Calculated properties

Calculations on MgCdZn₂Be₄Te₈ (space group P4̄) with r2SCAN meta-GGA yield a total magnetic moment per atom of 0.00 Bohr magnetons per atom.
Calculations on Ir2ZnGe (space group Fm-3m) with DFT (PBEsol) yield a total magnetic moment per atom of 0.00 Bohr magnetons per atom.
Calculations on LiBeSb (space group F-43m) with r2SCAN meta-GGA yield a total magnetic moment per atom of 0.00 Bohr magnetons per atom.
Calculations on Li₆Cd₂ZnSi₃Se₁₂ (space group Pc) with r2SCAN+rVV10 yield a total magnetic moment per atom of 0.00 Bohr magnetons per atom.
With OFR2, we obtain for Pt8AlGe6As (space group Pm) a total magnetic moment per atom of 0.00 Bohr magnetons per atom.
Calculations on HfW₃N₆ (hafnium tungsten nitride) (space group P6₃/mcm) with r2SCAN meta-GGA yield a total magnetic moment per atom of 0.00 Bohr magnetons per atom.
Calculations on RbNbSe2 (space group P21/m) with r2SCAN+rVV10 yield a total magnetic moment per atom of 0.00 Bohr magnetons per atom.
Calculations on Ta (space group Pnma) with r2SCAN meta-GGA yield a total magnetic moment per atom of 0.00 Bohr magnetons per atom.
Calculations on Na₂WO₄ (sodium tungsten oxide) (space group Cmcm) with r2SCAN meta-GGA yield a total magnetic moment per atom of 0.00 Bohr magnetons per atom.
Calculations on ordered Sr₂Ge₀.₅Si₀.₅ (space group R3̄m) with LAK yield a total magnetic moment per atom of 0.00 Bohr magnetons per atom.
Calculations on Ru₂TaIn intermetallic (space group Fm3̄m) with r2SCAN+rVV10 yield a total magnetic moment per atom of 0.00 Bohr magnetons per atom.
Calculations on KNa3B32P36 (space group P-4m2) with r2SCAN meta-GGA yield a total magnetic moment per atom of 0.00 Bohr magnetons per atom.
With r2SCAN meta-GGA, we obtain for PaGe (space group Fm-3m) a total magnetic moment per atom of 0.00 Bohr magnetons per atom.
With DFT (PBEsol), we obtain for Zr₃Mo₂Ga₃B (zirconium molybdenum gallium boride) (space group P6₃/mcm) a total magnetic moment per atom of 0.00 Bohr magnetons per atom.
With r2SCAN+rVV10, we obtain for 2H-LiNbS₂ a total magnetic moment per atom of 0.00 Bohr magnetons per atom.
Calculations on ZrTaVCo3Sn2Bi (space group Cm) with r2SCAN meta-GGA yield a total magnetic moment per atom of 0.00 Bohr magnetons per atom.